MoReV₂S₈ (space group No. 25), neutral vacancy on the S sublattice (next to 2 Mo and 1 V), simulation box of 24 atoms | r2SCAN+rVV10 | density of states within about 0.4 eV of the Fermi energy 0.234 states/eV per atom | near-E_F spin polarization -14.86 % | net spin magnetisation per cell 1.393 μB | largest single-site spin moment (m_max) 0.767 μB
PbSnS2 (space group P-3m1), (10-10) surface, 4.7 Å film | HISS | calculated band-gap energy 1.39 eV [observed: bulk PbSnS2 (Pnma): optical gap 1.05 eV]
LaTlSSe (space group R3m), (11-20) surface, 6.4 Å film | PBEsol | calculated band-gap energy 1.10 eV
Ti2NbRu6Al3 (space group P-3m1) | PET-MAD-S 1.6 (machine-learned potential) | heat of formation -0.86 eV per atom
B2CS (space group I-42d) | r²SCAN | average volume per atom 8.8 Å3/atom
Fe₂CrMgB₄ (space group No. 47), B-site C (3-fold site), 1 in every 16 substituted | HSE06 | density of states within about 0.4 eV of the Fermi energy 0.193 states/eV per atom | near-E_F spin polarization -16.48 % | net spin magnetisation per cell 27.02 μB | largest single-site spin moment (m_max) 2.570 μB
SnMnAg₂S₄ (space group No. 121), Sn-site Pb, 1 in every 4 substituted | PBEsol | unit cell dimension a 5.594 angstrom | c lattice constant 11.57 angstrom | mean dopant–neighbour distance over the 4 closest atoms 2.677 angstrom | relative variation of the volume per atom 0.418 %
Ni₂CoFe₄ (space group No. 42) | PET-OMat-S (machine-learned potential) | average volume per atom 11.3 Å3/atom
ordered PdSe₀.₅S₁.₅ (space group No. 7), two-dimensional crystal, 1L | r2SCAN+rVV10 | heat of formation -0.31 eV per atom
cadmium bromide (CdBr₂) (space group No. 166), two-dimensional crystal, layer count 3 | HSE06+D3 | electron affinity 3.87 eV
Y2Pt4InAl (space group P-3m1), (10-10) surface, 3.8 Å film | r2SCAN+SOC (remark: doubtful) | density of states within about 0.2 eV of the Fermi energy 0.601 states/eV per atom
TaWO4, (100) film, about 8 Å thick ({001} on the underlying tetragonal axes) | HSE06 (remark: doubtful: this k-mesh is coarse for a metal) | E_vac − E_F 2.89 eV
TaFeAs (space group Pnma), Sc substituting for Ta, 1 in 8 | r2SCAN+SOC (remark: doubtful: it includes the strain energy of another functional's geometry) | ΔE_sub -1.46 eV
ScRbF₂Cl₂ (space group No. 123) | PET-MAD-S 1.6 (machine-learned potential) | compression modulus 44 GPa
MoTi₃ (110) (space group No. 74), t_film = 9.0 Å | r²SCAN | E_vac − E_F 4.43 eV
SrNi2Ga2 (space group P4/nmm), (100) surface, 6.3 Å film | r²SCAN | mean nearest-neighbor separation 2.504 angstrom | film thickness (nucleus to nucleus) 4.428 angstrom | separation of the closest pair of atoms 2.286 angstrom